| crystal | system | functional | remark | log10(rate on TiN(100) / rate on SiO₂) at 150 °C |
|---|---|---|---|---|
| bare TiN(100) versus amorphous SiO₂ with 4.1 OH per nm² | initial uptake of tricarbonyl(trimethylenemethane)ruthenium after the inhibitor 1-hexyne (100 Pa; a full layer wherever it stays), gas-phase precursor at a pressure of 10 Pa | transition-state theory on r2SCAN+rVV10 (no better than guessing on published processes) | this method missed its lab check on sticking probabilities; first steps on ideal surfaces, not a film's selectivity; one patch of a glass that a learned potential made; the reference surface relaxed to a lower form; the slab has a lower form; this approach missed its lab check on selectivity; uptake on TiN(100) is rough | -24.7 |